compound	symmetry	theory	bulk modulus [GPa]	expt.
KMg3AlSi3O10(OH)2	P1	DFT-r2SCAN	52	KMg3AlSi3O10(OH)2 (phlogopite, C2/m): bulk modulus 58.5 GPa